Computed values

crystal	space group	system	method	remark	result
ScCp2 adsorbed on Al/Sc-terminated Al3Sc(111)	-	-	rev-vdW-DF2	-	nearest surface Al distance from adsorbate Sc 2.75 Å; shortest Sc-Sc bond length at the adsorbate/surface interface 3.62 Å; nearest surface Sc distance from adsorbate C 2.52 Å; largest Sc-C bond length inside the adsorbate 2.72 Å; length of the longest C-C bond within the adsorbed species 1.43 Å
hydroxylated w-ZnO(0001) with 5.6 bridging OH nm⁻²	-	reaction aniline → NHPh* + H* (by N-H scission), 1.08 nm² surface unit cell	HSE06-D3(BJ)//r2SCAN+rVV10	r2SCAN+rVV10 missed its lab check on barriers; includes a rearrangement of the surface; the polar slab has an unscreened field	activation energy from the adsorbed state 0.37 eV
alpha-quartz SiO2	P3221	C on Si's site next to Ge on Si's site, charge 0, C1 symmetry, local vibrational mode: the 3rd highest of 5, in a phonon gap	PBEsol at r2SCAN's lattice	its lab check passed, but had no case like this	harmonic vibrational frequency 947 1/cm
α-AlF3(01-12) with one extra AlF3 formula unit	-	reaction AlCl* + F* + HCl(g) → AlCl2* + HF(g) at the added Al atom (originally bonded to 5 F), surface unit cell of 1.92 nm²	rev-vdW-DF2//r2SCAN+rVV10	not checked against measurements; a state may be metastable	ligand-uptake reaction energy 0.40 eV